C4H5NO4S in P-1 by rVV10 -> formation enthalpy -0.5 eV atom⁻¹
InCuS in R-3m, No. 166 by MACE-MPA-0 (machine-learned potential) -> formation enthalpy 0.0 eV atom⁻¹
Ga2Al5As7 in R3m, No. 160 by PBEsol -> formation enthalpy -0.4 eV atom⁻¹
FeCo4Pt in P6/mmm, No. 191 by r²SCAN+rVV10 -> formation enthalpy -0.1 eV atom⁻¹
WTi2VO8 in P2/m, No. 10 by r2SCAN -> formation enthalpy -2.9 eV atom⁻¹
LiScHfCoCu2Al3 in Pm, No. 6 by HSE06 -> formation enthalpy -0.3 eV atom⁻¹
ordered HfVSi0.5Ge0.5 in I4mm, No. 107 by GAM -> formation enthalpy -0.8 eV atom⁻¹
Cu2ZnO4 in I4_1/a, No. 88 by rev-vdW-DF2 (remark: doubtful: it includes the strain energy of another functional's geometry) -> formation enthalpy -0.9 eV atom⁻¹
TaMoC2 in P-6m2, No. 187 by LDA -> formation enthalpy -0.2 eV atom⁻¹
Cs2RhI5 in P4/mmm by revTPSS (remark: doubtful: it includes the strain energy of another functional's geometry) -> formation enthalpy -1.0 eV atom⁻¹
BaHfAs2 in P63/mmc by RPA@r²SCAN -> formation enthalpy -1.2 eV atom⁻¹
WRu2Zn in P4/mmm, No. 123 by RPA@r²SCAN (remark: doubtful: it includes the strain energy of another functional's geometry) -> formation enthalpy -0.1 eV atom⁻¹
Rb2TiBr4I2 in C2/m, No. 12 by r2SCAN -> formation enthalpy -1.7 eV atom⁻¹
1:2 ordered perovskite Ba3NiNb2O9 by BEEF-vdW (remark: doubtful: it includes the strain energy of another functional's geometry) -> formation enthalpy -2.7 eV atom⁻¹
Cu2GeAs2 in I-42d, No. 122 by LDA -> formation enthalpy 0.3 eV atom⁻¹
PdNi3 in Imm2, No. 44, magnetic ordering: ferromagnetic by r2SCAN (remark: doubtful: it includes the strain energy of another functional's geometry) -> formation enthalpy 0.1 eV atom⁻¹